| compound | system | theory | result |
|---|---|---|---|
| second transition state in the aqueous oxidation of the Ge-Ge bond of Ge(OH)F2-GeH3 (a cluster model of germanium) by H2O2 | 3 further explicit waters, etchant at 1 mol/L, multistep oxidation; at this point: H transfer | ωB97M-V/SMD//B3LYP-D4 | central Ge atomic charge (IAO) 0.97 e; IAO charge q(Ge) of the leaving atom 0.82 e |
| TS3 (aq.) for breaking the Ge-O bond of cluster Ge(OGeH3)2(OH)-OGeH3 (modelling GeO2) with H2O2, its O-O bond intact | 3 further explicit waters, etchant at 1 mol/L, associative path; at this point: Ge-O breaks | ωB97M-V/SMD//B3LYP-D4 | central Ge atomic charge (IAO) 1.75 e; IAO charge q(O) of the leaving atom -0.89 e |
| first intermediate in the aqueous cleavage of the Ge-Ge bond of GeH(GeH3)(OH)-GeH3 (a cluster model of germanium) by F⁻ with NH4⁺ | 3 further explicit waters, etchant at 1 mol/L, its parts already together, direct path with no adduct; at this point: with the bond broken and a new group on the center | ωB97M-V/SMD//B3LYP-D4 | central Ge atomic charge (IAO) 1.08 e; IAO charge q(Ge) of the leaving atom -0.38 e; Ge-F WBO (newly formed bond) 0.55 |
| third intermediate in the aqueous cleavage of the Ge-Ge bond of Ge(OH)-Ge at a corner of a ten-atom cage cut from germanium and capped with H, as on a (111) face (a cluster model of germanium) by water | 3 further explicit waters, in pure water, associative path; at this point: with the bond broken and a new group on the center | ωB97M-V/SMD//B3LYP-D4 | central Ge atomic charge (IAO) 0.88 e; IAO charge q(Ge) of the leaving atom -0.33 e |